At the HISS level, O vacancy in the vicinity of the a-InGaZn4O7/a-HfO2 interface (5.1 Å deep in the a-InGaZn4O7 layer measured from interface 2, bonded to 2 Ga and 2 Zn) (remark: one site in one model; a metastable level in HSE06; the glass itself may hold the carrier; the defect moves or rebonds away from this site; the same calculation in HSE06 missed its lab check) shows a (+1/0) charge transition level above the VBM of amorphous InGaZn4O7 of 2.43 eV.